Formula, Space group, Case, Functional, Volume per atom [Å3/atom]
Ag7 Cu1, "Cmmm, #65", -, DFT-HSE06, 17.0
F6 Hg1 Pt1, "R-3, #148", uniaxial strain ε = +1.6% along [0001], DFT-PBEsol, 14.2